DFT results

- tetragonal Ta (P4₂/mnm), interstitial H diffusion, at the top of the highest barrier on the 3D diffusion pathway, 3 Ta neighboring H: r2SCAN shortest H-Ta interatomic distance 1.80 Å, d(H–nearest ideal Ta site) 1.70 Å, H jump distance 1.56 Å